Compound, System, Functional, Remark, Result
gaseous HfCl2(NMe2), name: dichloro(dimethylamido)hafnium, G0W0@ωB97X-D3(BJ)//ωB97X-D3(BJ), not checked against measurements, "binding energy of occupied level 13 (counted from the highest, with levels of like energy grouped) 16.4 eV; binding energy of occupied level 14 (counted from the highest, with levels of like energy grouped) 20.5 eV; binding energy of occupied level 15 (counted from the highest, with levels of like energy grouped) 23.5 eV; binding energy of occupied level 16 (counted from the highest, with levels of like energy grouped) 24.3 eV; binding energy of occupied level 17 (counted from the highest, with levels of like energy grouped) 27.8 eV"
gaseous Fe(CO)4(NH3), name: amminetetracarbonyliron, G0W0@ωB97X-D3(BJ)//ωB97X-D3(BJ), not checked against measurements, "binding energy of occupied level 13 (counted from the highest, with levels of like energy grouped) 29.5 eV; binding energy of occupied level 14 (counted from the highest, with levels of like energy grouped) 34.2 eV"